{"formula": "RbSn2VF8", "sg": "P-1", "xc": "r²SCAN+U+rVV10", "shortest V–F bond length [Å]": 1.91, "shortest Sn–F bond length [Å]": 2.18, "shortest Rb–F bond length [Å]": 2.83}
{"formula": "MgMnRh4Ga2", "sg": "P4/mmm", "xc": "r2SCAN meta-GGA", "shortest Mn–Rh bond length [Å]": 2.60, "shortest Rh–Ga bond length [Å]": 2.60, "shortest Mg–Rh bond length [Å]": 2.63}
{"formula": "La4Fe3In16", "sg": "P4/mmm", "xc": "r2SCAN meta-GGA", "shortest Fe–In bond length [Å]": 2.64, "In–In nearest-neighbor distance [Å]": 2.93, "shortest La–In bond length [Å]": 3.36}
{"formula": "HgSb2Se2Cl2", "sg": "C2/m", "xc": "r²SCAN+rVV10", "shortest Sb–Se bond length [Å]": 2.65, "shortest Sb–Cl bond length [Å]": 2.82, "shortest Hg–Sb bond length [Å]": 3.27}
{"formula": "CuPdO2", "sg": "Pmmm", "xc": "r²SCAN+U", "shortest Cu–O bond length [Å]": 1.95, "shortest Pd–O bond length [Å]": 2.03}
{"formula": "Rb3Na2NpO6", "sg": "C2/m", "xc": "r2SCAN meta-GGA", "shortest Np–O bond length [Å]": 2.03, "shortest Na–O bond length [Å]": 2.47, "shortest Rb–O bond length [Å]": 2.76}
{"formula": "Sc4Pt5", "sg": "P6_3/mcm", "xc": "r2SCAN meta-GGA", "shortest Sc–Pt bond length [Å]": 2.69, "Pt–Pt nearest-neighbor distance [Å]": 2.84}
{"formula": "WRu3", "sg": "I4/mmm", "xc": "r2SCAN meta-GGA", "Ru–Ru nearest-neighbor distance [Å]": 2.71, "shortest W–Ru bond length [Å]": 2.71}
{"formula": "FrBePO4", "sg": "Pnma", "xc": "r2SCAN meta-GGA", "shortest P–O bond length [Å]": 1.53, "shortest Be–O bond length [Å]": 1.61, "shortest Fr–O bond length [Å]": 3.16}
{"formula": "SrCa3Rh", "sg": "Pm-3m", "xc": "r2SCAN meta-GGA", "shortest Ca–Rh bond length [Å]": 2.82, "shortest Sr–Ca bond length [Å]": 3.99}
{"formula": "LaGaOS2", "sg": "Pca2_1", "xc": "r2SCAN meta-GGA", "shortest Ga–S bond length [Å]": 2.17, "shortest La–O bond length [Å]": 2.39}
{"formula": "Ta6Mn5Ir", "sg": "Immm", "xc": "r2SCAN meta-GGA", "shortest Ta–Mn bond length [Å]": 2.61, "shortest Ta–Ir bond length [Å]": 2.70}
{"formula": "Na4HgAs2", "sg": "R-3m", "xc": "r²SCAN+rVV10", "shortest Hg–As bond length [Å]": 2.48, "shortest Na–As bond length [Å]": 2.95}
{"formula": "LiMnV(PO4)3", "sg": "P-1", "xc": "r²SCAN+U", "shortest P–O bond length [Å]": 1.48, "shortest V–O bond length [Å]": 1.80, "shortest Li–O bond length [Å]": 1.90, "shortest Mn–O bond length [Å]": 1.90}
{"formula": "Tl2(SeH)Cl", "sg": "P2_1/m", "xc": "r²SCAN+rVV10", "shortest H–Se bond length [Å]": 1.47, "shortest Tl–Cl bond length [Å]": 2.93, "shortest Tl–Se bond length [Å]": 3.21}
{"formula": "Gd2MgGeO6", "sg": "R-3", "xc": "r2SCAN meta-GGA", "shortest Ge–O bond length [Å]": 1.89, "shortest Mg–O bond length [Å]": 2.03, "shortest Gd–O bond length [Å]": 2.28}
{"formula": "Cu4Zn5Al", "sg": "C2/m", "xc": "r2SCAN meta-GGA", "shortest Cu–Al bond length [Å]": 2.49, "shortest Cu–Zn bond length [Å]": 2.50}
{"formula": "RaLa2Mn2O7", "sg": "I4/mmm", "xc": "r²SCAN+U", "shortest Mn–O bond length [Å]": 1.99, "shortest La–O bond length [Å]": 2.34, "shortest Ra–O bond length [Å]": 2.81}
{"formula": "TaMo6", "sg": "I4/mmm", "xc": "r2SCAN meta-GGA", "Mo–Mo nearest-neighbor distance [Å]": 2.71, "shortest Ta–Mo bond length [Å]": 2.78}
{"formula": "RhAl6", "sg": "Cmcm", "xc": "r2SCAN meta-GGA", "shortest Rh–Al bond length [Å]": 2.51}
{"formula": "YCu2F6", "sg": "C2/m", "xc": "r²SCAN+U", "shortest Cu–F bond length [Å]": 1.98, "shortest Y–F bond length [Å]": 2.20}
{"formula": "Sr2BiGaO6", "sg": "I4/m", "xc": "r2SCAN meta-GGA", "shortest Ga–O bond length [Å]": 1.97, "shortest Bi–O bond length [Å]": 2.09, "shortest Sr–O bond length [Å]": 2.59}
{"formula": "Y2FeIrGa4", "sg": "Amm2", "xc": "r2SCAN meta-GGA", "Ga–Ga nearest-neighbor distance [Å]": 2.54, "shortest Fe–Ga bond length [Å]": 2.58, "shortest Ir–Ga bond length [Å]": 2.59, "shortest Y–Ir bond length [Å]": 2.93, "shortest Y–Fe bond length [Å]": 2.95}
{"formula": "C10H10Br4I2N2O2U", "sg": "P-1", "xc": "r²SCAN+rVV10", "shortest U–Br bond length [Å]": 2.83}